Within r²SCAN on r²SCAN+rVV10 geometries, a vacancy of Ga at the 180° domain wall on (10-10) in wurtzite GaN (the zigzag inversion boundary IDB*, charge -3, one defect per 99 Å² of wall) (remark: not checked against measurements; uncorrected for its images' field, which can attract the wall) is found to have a trapping energy of the defect at the domain wall, positive if attractive of 0.616 eV and a defect energy offset between the two domains, magnitude of 0.000 eV.
Within HSE06 on r²SCAN+rVV10 geometries, N dopant on the O site at the 180° (010) domain wall in orthorhombic Pca2_1 HfO2 (with the tetragonal pattern reversed and the polar layers in register, which is locally Pbca, charge -1, defect at (0.25, 0.25, 0.25) of the non-polar parent's cell, 4-fold O site, one defect per 53 Å² of wall) (remark: not checked against measurements; uncorrected for its images' field, which can attract the wall) is found to have a trapping energy of the defect at the domain wall, positive if attractive of 0.017 eV and a defect energy offset between the two domains, magnitude of 0.001 eV.
Within PBEsol on r²SCAN+rVV10 geometries, paired Al_Hf and V_O at the 180° DW on (010) in o-HfO2 (Pca2_1) (with the tetragonal pattern kept and the polar layers in register, charge +1, defect at (0, 0, 0) and (0.25, -0.25, -0.25) of the non-polar parent's cell, 3-fold O site, one defect per 53 Å² of wall) (remark: not checked against measurements; uncorrected for its images' field, which can attract the wall) is found to have a trapping energy of the defect at the domain wall, positive if attractive of 0.291 eV and a defect energy offset between the two domains, magnitude of 0.037 eV.
Within r²SCAN on r²SCAN+rVV10 geometries, Sc in place of Hf at the 180° domain wall on (100) in polar orthorhombic (Pca21) HfO2 (with the tetragonal pattern reversed and the polar layers in register, charge -1, defect at (0, 0, 0) of the non-polar parent's cell, one defect per 51 Å² of wall) (remark: not checked against measurements; uncorrected for its images' field, which can attract the wall) is found to have a trapping energy of the defect at the domain wall, positive if attractive of 0.084 eV and a defect energy offset between the two domains, magnitude of 0.000 eV.
paired Al_Zr and V_O at the 180° DW on (010) in o-ZrO2 (Pca2_1) (with the tetragonal pattern reversed and the polar layers in register, which is locally Pbca, charge +1, defect at (0, 0, 0) and (-0.25, -0.25, 0.25) of the non-polar parent's cell, 3-fold O site, one defect per 54 Å² of wall) was studied in PBEsol on r²SCAN+rVV10 geometries (remark: not checked against measurements; uncorrected for its images' field, which can attract the wall), where its trapping energy of the defect at the domain wall, positive if attractive equals 0.038 eV and its defect energy offset between the two domains, magnitude equals 0.000 eV.
Within r²SCAN on r²SCAN+rVV10 geometries, substitutional Y on the Al site at the 180° domain wall lying in the (10-10) plane of wurtzite AlN (the zigzag inversion boundary IDB*, charge 0, one defect per 185 Å² of wall) (remark: not checked against measurements) is found to have a trapping energy of the defect at the domain wall, positive if attractive of 0.076 eV and a defect energy offset between the two domains, magnitude of 0.000 eV.
Within HSE06 on r²SCAN+rVV10 geometries, W dopant on the Hf site at the 180° (010) domain wall in orthorhombic Pca2_1 HfO2 (with the tetragonal pattern kept and the polar layers in register, charge +2, defect at (0, 0, 0) of the non-polar parent's cell, one defect per 53 Å² of wall) (remark: not checked against measurements; uncorrected for its images' field, which can attract the wall) is found to have a trapping energy of the defect at the domain wall, positive if attractive of 0.712 eV and a defect energy offset between the two domains, magnitude of 0.001 eV.
V_O at the 180° (010) domain wall in orthorhombic Pca2_1 HfO2 (with the tetragonal pattern reversed and the polar layers in register, which is locally Pbca, charge +1, defect at (0.25, 0.75, 0.25) of the non-polar parent's cell, 3-fold O site, one defect per 53 Å² of wall) was studied in PBEsol on r²SCAN+rVV10 geometries (remark: not checked against measurements; uncorrected for its images' field, which can attract the wall), where its trapping energy of the defect at the domain wall, positive if attractive equals 0.002 eV and its defect energy offset between the two domains, magnitude equals 0.000 eV.
Ta in place of Hf paired with N in place of O at the 180° domain wall on (010) in polar orthorhombic (Pca21) HfO2 (with the tetragonal pattern reversed and the polar layers in register, which is locally Pbca, charge 0, defect at (0, 0, 0) and (0.25, -0.25, 0.25) of the non-polar parent's cell, 3-fold O site, one defect per 53 Å² of wall) was studied in PBEsol on r²SCAN+rVV10 geometries (remark: not checked against measurements), where its trapping energy of the defect at the domain wall, positive if attractive equals 0.081 eV and its defect energy offset between the two domains, magnitude equals 0.000 eV.
Within HSE06 on r²SCAN+rVV10 geometries, Zr_Ti substitutional defect at the 180° DW on (100) in tetragonal PbTiO3 (with a and b clamped to SrTiO3, charge 0, defect at (0.5, 0.5, 0.5) of the non-polar parent's cell, one defect per 145 Å² of wall) (remark: not checked against measurements) is found to have a trapping energy of the defect at the domain wall, positive if attractive of 0.104 eV and a defect energy offset between the two domains, magnitude of 0.002 eV.
tantalum substituted for niobium at the 180° domain wall on the (11-20) plane of LiNbO3 (space group R3c) (the Y wall, charge 0, defect at (0, 0, 0) of the non-polar parent's rhombohedral cell, one defect per 82 Å² of wall) was studied in PBEsol on r²SCAN+rVV10 geometries (remark: not checked against measurements), where its trapping energy of the defect at the domain wall, positive if attractive equals 0.033 eV and its defect energy offset between the two domains, magnitude equals 0.001 eV.
Within LDA on r²SCAN+rVV10 geometries, polar orthorhombic Pca2₁ Hf0.5Zr0.5O2 with a proton bound to O at the 180° domain wall on (100) (with the tetragonal pattern reversed and the polar layers in register, cations ordered in planes that alternate along c, charge +1, defect at (0.25, 0.75, 0.25) of the non-polar parent's cell, 3-fold O site, one defect per 51 Å² of wall) (remark: not checked against measurements; uncorrected for its images' field, which can attract the wall) is found to have a trapping energy of the defect at the domain wall, positive if attractive of 0.347 eV and a defect energy offset between the two domains, magnitude of 0.003 eV.
Within LDA on r²SCAN+rVV10 geometries, N dopant on the O site at the 180° (100) domain wall in orthorhombic Pca2_1 Hf0.5Zr0.5O2 (with the tetragonal pattern reversed and the polar layers in register, cations ordered in planes that alternate along c, charge -1, defect at (0.25, 0.75, 0.25) of the non-polar parent's cell, 3-fold O site, one defect per 51 Å² of wall) (remark: not checked against measurements; the wall doesn't stay at some places; uncorrected for its images' field, which can attract the wall) is found to have a trapping energy of the defect at the domain wall, positive if attractive of 0.060 eV.
Within r²SCAN on r²SCAN+rVV10 geometries, a (10-10) 180° domain wall decorated with an aluminum vacancy in wurtzite AlN (the zigzag inversion boundary IDB*, charge -3, one defect per 93 Å² of wall) (remark: not checked against measurements; uncorrected for its images' field, which can attract the wall) is found to have a trapping energy of the defect at the domain wall, positive if attractive of 0.624 eV and a defect energy offset between the two domains, magnitude of 0.000 eV.
Within LDA on r²SCAN+rVV10 geometries, paired La_Hf and V_O at the 180° DW on (010) in o-Hf0.5Zr0.5O2 (Pca2_1) (with the tetragonal pattern reversed and the polar layers in register, which is locally Pbca, cations ordered in planes that alternate along c, charge +1, defect at (0, 0, 0) and (0.25, -0.25, 0.25) of the non-polar parent's cell, 3-fold O site, one defect per 53 Å² of wall) (remark: not checked against measurements; the defect's form is only metastable; uncorrected for its images' field, which can attract the wall) is found to have a trapping energy of the defect at the domain wall, positive if attractive of 0.065 eV and a defect energy offset between the two domains, magnitude of 0.001 eV.
F_O substitutional defect at the 180° DW on (100) in tetragonal PbTiO3 (with a and b clamped to SrTiO3, charge +1, defect at (0, 0.5, 0.5) of the non-polar parent's cell, one defect per 65 Å² of wall) was studied in r²SCAN+rVV10 (remark: not checked against measurements; uncorrected for its images' field, which can attract the wall), where its trapping energy of the defect at the domain wall, positive if attractive equals 0.087 eV and its defect energy offset between the two domains, magnitude equals 0.001 eV.
Within r²SCAN on r²SCAN+rVV10 geometries, substitutional Yb on the Al site at the 180° domain wall lying in the (21-30) plane of wurtzite AlN (an IDB* with a kink every 2½ cells, whose step moves those kinks, charge 0, one defect per 82 Å² of wall) (remark: not checked against measurements) is found to have a trapping energy of the defect at the domain wall, positive if attractive of 0.044 eV and a defect energy offset between the two domains, magnitude of 0.000 eV.
Within r²SCAN on r²SCAN+rVV10 geometries, paired Y_Hf and V_O at the 180° DW on (100) in o-Hf0.5Zr0.5O2 (Pca2_1) (with the tetragonal pattern kept and the polar layers in register, cations ordered in planes that alternate along c, charge +1, defect at (0, 0, 0) and (0.25, -0.25, 0.25) of the non-polar parent's cell, 3-fold O site, one defect per 51 Å² of wall) (remark: not checked against measurements; the defect changes its form as the wall passes; a layer can be half reversed, so the wall's places are only nominal; the wall slides freely from some places; the fixed cell favours places midway through a step; the wall is held partway through a step, so it depends on the defects' spacing; uncorrected for its images' field, which can attract the wall) is found to have a trapping energy of the defect at the domain wall, positive if attractive of 0.621 eV.
La in place of Al at the 180° domain wall on (10-10) in wurtzite AlN (the zigzag inversion boundary IDB*, charge 0, one defect per 93 Å² of wall) was studied in PBEsol on r²SCAN+rVV10 geometries (remark: not checked against measurements; a deeper place may be missing), where its trapping energy of the defect at the domain wall, positive if attractive equals 0.041 eV.
Ce dopant on the Hf site at the 180° (100) domain wall in orthorhombic Pca2_1 HfO2 (with the tetragonal pattern kept and the polar layers in register, charge 0, defect at (0, 0, 0) of the non-polar parent's cell, one defect per 51 Å² of wall) was studied in PBEsol on r²SCAN+rVV10 geometries (remark: not checked against measurements; the fixed cell favours places midway through a step), where its trapping energy of the defect at the domain wall, positive if attractive equals 0.097 eV.
V_O at the 180° (110) domain wall in orthorhombic Pca2_1 Hf0.5Zr0.5O2 (with the tetragonal pattern reversed and the polar layers in register, cations ordered in planes that alternate along c, charge 0, defect at (0.25, 0.75, 0.25) of the non-polar parent's cell, 3-fold O site, one defect per 74 Å² of wall) was studied in PBEsol on r²SCAN+rVV10 geometries (remark: not checked against measurements), where its trapping energy of the defect at the domain wall, positive if attractive equals 0.287 eV and its defect energy offset between the two domains, magnitude equals 0.001 eV.
Within PBEsol on r²SCAN+rVV10 geometries, substitutional Si on the Al site at the 180° domain wall lying in the (21-30) plane of wurtzite AlN (an IDB* with a kink every 2½ cells, whose step moves those kinks, charge +1, one defect per 82 Å² of wall) (remark: not checked against measurements; uncorrected for its images' field, which can attract the wall) is found to have a trapping energy of the defect at the domain wall, positive if attractive of 0.091 eV and a defect energy offset between the two domains, magnitude of 0.000 eV.
Al dopant on the Hf site at the 180° (110) domain wall in orthorhombic Pca2_1 Hf0.5Zr0.5O2 (with the tetragonal pattern reversed and the polar layers in register, cations ordered in planes that alternate along c, charge -1, defect at (0, 0, 0) of the non-polar parent's cell, one defect per 74 Å² of wall) was studied in LDA on r²SCAN+rVV10 geometries (remark: not checked against measurements; uncorrected for its images' field, which can attract the wall), where its trapping energy of the defect at the domain wall, positive if attractive equals 0.072 eV and its defect energy offset between the two domains, magnitude equals 0.000 eV.
paired Si_Hf and V_O at the 180° DW on (010) in o-Hf0.5Zr0.5O2 (Pca2_1) (with the tetragonal pattern kept and the polar layers in register, cations ordered in planes that alternate along c, charge 0, defect at (0, 0, 0) and (0.25, -0.25, 0.25) of the non-polar parent's cell, 3-fold O site, one defect per 53 Å² of wall) was studied in HSE06 on r²SCAN+rVV10 geometries (remark: not checked against measurements; the defect partly reverses its neighbours; the wall slides freely from some places), where its trapping energy of the defect at the domain wall, positive if attractive equals 0.667 eV.